{"compound": "one Au atom adsorbed on the Al(111) slab with an applied equibiaxial tensile strain of 1.5%", "method": "transition-state theory on r2SCAN+rVV10", "remark": "not checked against measurements; the prefactor is assumed, and may be tenfold off", "exchange rate per path with a surface atom at 25 °C [s⁻¹]": 1200, "exchange rate per path with a surface atom at 100 °C [s⁻¹]": 80000, "exchange rate per path with a surface atom at 250 °C [s⁻¹]": 9.7e+06, "exchange rate per path with a surface atom at 400 °C [s⁻¹]": 1.4e+08}